First-principles data

r²SCAN run on a-InGaZnO₄ model prepared by cooling at 270 K/ps, In atom (neighbours O at 2.06, 2.09, 2.11, 2.20 and 2.35 Å; nearest metal Ga at 2.92 Å; 2.33 Å from the defect) at an O vacancy (charge +1; the missing O was bonded to 2 In and 1 Ga; nearest metals Ga at 1.3 Å, In at 2.3 Å, In at 3.0 Å, Zn at 3.1 Å and Zn at 3.6 Å) (remark: a learned potential made the glass; it may ionize in a larger cell; this form is never the stable one in HSE06) finished: local s spin magnetization inside the PAW sphere = 0.012 electrons, p spin population ρ_p inside the atom's PAW sphere = 0.009 electrons, atomic d spin population ρ_d within the PAW radius = 0.004 electrons